{"compound": "CrB-type tantalum monoboride", "system": "(010) surface plane, Ta termination above B", "method": "r2SCAN", "surface energy [J/m^2]": 4.10}
{"compound": "SrAg2SiSe4", "space_group": "I222, No. 23", "system": "(011) surface plane, a half layer of Sr termination above Se", "method": "r²SCAN+rVV10", "surface energy [J/m^2]": 0.53}
{"compound": "lithium yttrium tungstate", "space_group": "P2/c, No. 13", "system": "(011) surface plane, a half layer of Li2O2 termination above O", "method": "r2SCAN", "surface energy [J/m^2]": 0.57}
{"compound": "CaMg5Se6", "space_group": "C2/m, No. 12", "system": "(11-1) surface plane, Se termination above 2 Mg", "method": "r2SCAN", "surface energy [J/m^2]": 0.63}
{"compound": "SrMg2As2", "space_group": "P-3m1, No. 164", "system": "(10-12) surface plane, As termination above Mg", "method": "r²SCAN+rVV10", "surface energy [J/m^2]": 0.91}
{"compound": "Lu2Ni3B6", "space_group": "Cmmm, No. 65", "system": "(110) surface plane, 2 B termination above Lu", "method": "r2SCAN", "surface energy [J/m^2]": 2.72}
{"compound": "MgNiO2", "space_group": "I4_1/amd, No. 141", "system": "(101) surface plane, NiO termination above MgO", "method": "r²SCAN+U", "surface energy [J/m^2]": 1.84}
{"compound": "HoNiAl2", "space_group": "Cmcm", "system": "(010) surface, ending in Ho over 2 Al", "method": "r2SCAN", "surface energy [J/m^2]": 1.49}